{"formula": "SnInTi4N2", "sg": "#187", "xc": "r²SCAN", "unscreened Drude plasma energy [eV]": 3.71, "minimum Drude plasma frequency over polarization directions [eV]": 2.28, "lowest-energy plasmon [eV]": 14.61, "total solar absorptance of an opaque surface [%]": 44, "T_lum (film thickness 10 nm) [%]": 22, "spectral width of the hyperbolic regime [eV]": 0.00}
{"formula": "Pt7HfCa2P3", "sg": "#119", "xc": "r²SCAN", "unscreened Drude plasma energy [eV]": 2.90, "minimum Drude plasma frequency over polarization directions [eV]": 2.09, "lowest-energy plasmon [eV]": 14.51, "total solar absorptance of an opaque surface [%]": 48, "T_lum (film thickness 10 nm) [%]": 27, "spectral width of the hyperbolic regime [eV]": 0.00}
{"formula": "Sn2In3Ca", "sg": "#65", "xc": "r²SCAN", "unscreened Drude plasma energy [eV]": 6.14, "minimum Drude plasma frequency over polarization directions [eV]": 5.83, "lowest-energy plasmon [eV]": 11.97, "plasmonic figure of merit −ε′/ε″ at 633 nm": 1.6, "total solar absorptance of an opaque surface [%]": 17, "T_lum (film thickness 10 nm) [%]": 16}
{"formula": "In2Ni2Sc", "sg": "#164", "xc": "r²SCAN", "unscreened Drude plasma energy [eV]": 4.43, "minimum Drude plasma frequency over polarization directions [eV]": 3.81, "lowest-energy plasmon [eV]": 12.95, "total solar absorptance of an opaque surface [%]": 49, "T_lum (film thickness 10 nm) [%]": 28, "spectral width of the hyperbolic regime [eV]": 0.00}
{"formula": "Zn9Cu2Sc3", "sg": "#71", "xc": "r²SCAN", "unscreened Drude plasma energy [eV]": 4.68, "minimum Drude plasma frequency over polarization directions [eV]": 4.14, "lowest-energy plasmon [eV]": 13.14, "plasmonic figure of merit −ε′/ε″ at 633 nm": 0.92, "total solar absorptance of an opaque surface [%]": 33, "T_lum (film thickness 10 nm) [%]": 38}
{"formula": "SnAg8Ca3", "sg": "#160", "xc": "r²SCAN", "unscreened Drude plasma energy [eV]": 3.18, "minimum Drude plasma frequency over polarization directions [eV]": 3.06, "lowest-energy plasmon [eV]": 9.25, "plasmonic figure of merit −ε′/ε″ at 633 nm": 0.85, "total solar absorptance of an opaque surface [%]": 30, "T_lum (film thickness 10 nm) [%]": 33}
{"formula": "Al2Ni8As", "sg": "#71", "xc": "r²SCAN", "unscreened Drude plasma energy [eV]": 3.77, "minimum Drude plasma frequency over polarization directions [eV]": 3.05, "lowest-energy plasmon [eV]": 17.23, "plasmonic figure of merit −ε′/ε″ at 633 nm": 0.38, "total solar absorptance of an opaque surface [%]": 38, "T_lum (film thickness 10 nm) [%]": 30}
{"formula": "Ti2IrGa", "sg": "F-43m", "xc": "r²SCAN", "unscreened Drude plasma energy [eV]": 2.62, "lowest-energy plasmon [eV]": 17.16, "total solar absorptance of an opaque surface [%]": 49, "T_lum (film thickness 10 nm) [%]": 14, "average interband contribution to Im(ε) in the 800–2500 nm range": 8.5}